HfO2 in non-crystalline form, one He atom, at the TS, bottleneck of one cell, ring = 4 Hf + 4 O, d(bottleneck center–nearest atom) = 1.38 Å in the unperturbed host, guest–host d_min = 1.94 Å for He···O | r2SCAN+rVV10 (remark: a learned potential made the glass; bonds of the glass change) | highest harmonic frequency of the guest (host atoms fixed): 910 cm⁻¹ | 2nd highest harmonic eigenfrequency of the guest with the glass immobilised: 480 cm⁻¹
appearance of Cl⁺ from gaseous NiCl(NH2) under electron impact (co-products: Ni(NH2) + 2 e⁻) | r2SCAN-D4//ωB97X-D3(BJ) (remark: not checked against measurements) | 0 K thermochemical threshold energy: 17.46 eV
4H-silicon carbide in P6_3mc, No. 186, V_{C}-mediated B_{C} diffusion, path: the lowest for long-range travel within one plane, charge -1 | DFT-HSE06 (remark: a rival form or path lies close; not checked against measurements) | migration volume (positive if pressure raises the barrier): 1.5 Å^3 | dE_m/dε for in-plane biaxial strain, (001) plane (ε > 0 in tension): -151 meV/% | minimum strain derivative of the migration barrier over orientations, uniaxial stress along [100] (tensile strain positive): -184 meV/% | (∂Em/∂ε)_max over orientations, uniaxial stress along [100], tension positive: 173 meV/%
gaseous Fe(C4H6)(CO)2, name: (butadiene)dicarbonyliron | ωB97X-D3(BJ) (remark: a ground state's spin is unsure) | minimum Hirshfeld spin population of an individual coordinated CO: 0.04 | highest integrated spin density on one carbonyl ligand (Hirshfeld partitioning): 0.05
aqueous cleavage of the Si-H bond of Si(SiH3)(NH2)(OH)-H (a cluster model of silicon with nitrogen) by HF, with 3 extra explicit water molecules and 1 M etchant, via an associative route | B3LYP-D4/C-PCM (remark: this method missed its lab check; probably overstates the barrier, as another protonated group would leave first) | free-energy increase ΔG at 25 °C between the two states identified by ωB97M-V as setting the barrier: 108.8 kJ mol⁻¹
a-SiCN:H with 39 at.% H (modeled as Si36N22C28H54), reaction Si-H + HCl → Si-Cl + H2 of one molecule with one Si-H bond, for one reaction site picked to give a low-energy transition state, where H bonded to 1 Si is displaced from Si bonded to 1 H, 2 N and 1 C, breaking a 1.5 Å bond | PBE0-D3(BJ) on r2SCAN+rVV10 geometries (remark: barely checked against measurements; the glass is a bond-switching model; probably about 0.2 eV too low, to judge by coupled cluster on molecules) | transition state energy ETS (referenced to the free gas and pristine glass): 0.57 eV | transition-state energy above the molecule's lowest state beside the bond: 0.31 eV
OH-terminated amorphous Al2O3 (7.2 OH nm⁻²), reaction O-H* + AlMe3 → O-AlMe2* + CH4 (AlMe3 = trimethylaluminium) at a full inhibitor layer of aniline (bound by aniline + OH* → C6H6N* + H2O; 4.5 per nm²), less one molecule per cell,, 1.11 nm² surface unit cell, gas-phase pressure of 10 Pa | transition-state theory on ωB97M-V//r2SCAN+rVV10 (remark: not checked against measurements; one patch of a glass that a learned potential made; the slab has a lower form; with estimated vibrations) | log10 of the forward rate constant from the adsorbed state (s⁻¹) at 250 °C: -2.1
appearance of Cl⁺ from gaseous TaOCl2 under electron impact (co-products: TaOCl + 2 e⁻) | r2SCAN-D4//ωB97X-D3(BJ) (remark: not checked against measurements; a ground state's spin is unsure; lacks the spin-orbit correction) | 0 K thermochemical threshold energy: 18.45 eV
Si–O bond cleavage in SiF3-OSiH3 (a cluster model of SiO2) by H2F3⁻ in aqueous solution, with 3 extra explicit water molecules and 1 M etchant, via an associative route | ωB97M-V/C-PCM//B3LYP-D4 (remark: this method missed its lab check; the change with temperature is unreliable) | log10 k (Eyring, per bond, k in s⁻¹, 80 °C, 1 M etchant): 6.3
the reaction Ru(Me-amd)2(CO)2(g) + 7/2 CH3OH(g) → Ru(s) + 11/2 CO(g) + 2 N2(g) + 8 CH4(g), Me-amd: N,N'-dimethylacetamidinate | r2SCAN+rVV10//rev-vdW-DF2 (remark: this method missed its lab check, putting depositions too far uphill) | electronic energy change of the reaction, ΔE: 1.47 eV | free energy of reaction, ΔGr, at 200 °C and a partial pressure of 1 bar for each gas: -6.74 eV | free energy of reaction, ΔGr, at 300 °C and a partial pressure of 1 bar for each gas: -8.23 eV | free energy of reaction, ΔGr, at 400 °C and a partial pressure of 1 bar for each gas: -9.70 eV
gas-phase reaction Ti(NMe2)2 → Ti(NMe2) + NMe2 | r2SCAN-D4//PBE0-D3(BJ) (remark: not checked against measurements) | BDE at 298 K: 337.0 kJ mol⁻¹
bare β-Si3N4(0001), C atom (in C2H5; bonded to 3 H and C) of reacted ZnEt2 (split into C2H5Zn (on N and Si) and C2H5 (on Si)), coverage 0.67 per nm² | HSE06 ΔSCF on r2SCAN+rVV10 geometries (remark: its lab check passed, but had no case like this; the surface is metastable, as it has a lower form; other products may be lower) | C 1s XPS binding energy referred to the vacuum level of the surface before adsorption and calibrated to a single measured peak: 289.79 eV
AlH(CH3)2 + H2O2 → Al(CH3)2(OOH) + H2 (gas-phase protonolysis) | ωB97M-V//ωB97X-D3(BJ) (remark: this method missed its lab check on activation energies) | Δ‡H at 298 K (singlet PES, referenced to separated reactants): -22.8 kJ mol⁻¹
Sc-doped wurtzite AlN with Sc on 8.33% of cation sites, film orientation (0001), -1% biaxial strain, Al44Sc4N48 simulation cell, one quasi-random structure | DFT-r2SCAN (remark: not checked against measurements) | a-axis length: 3.114 Å | lattice constant c: 5.029 Å
sulfur–titanium neutral-atom pair in isolation, lowest unrestricted SCF solution located | scalar-relativistic r2SCAN | expectation value of the S² operator with the atoms 1.6 Å apart: 2.01 | expectation value of the S² operator with the atoms 1.8 Å apart: 2.02
gas-phase dissociation WMe → W + CH3 | CCSD(T)//ωB97X-D3(BJ) (remark: not checked against measurements; a ground state's spin is unsure) | 0 K bond dissociation energy: 2.59 eV